Calculated properties

Crystal & Case & Theory & Remark & ¹⁷O QCC (C_Q) [MHz] \\
\hline
reduced-density amorphous InGaZnO$_4$ (ρ = 4.75 g cm⁻³) & O atom (bonded to 3 In at 2.06 to 2.12 Å), defect-free, quenched sample 1 & r²SCAN with semicore states & such values missed their lab check; a learned potential made the glass & 3.81 \\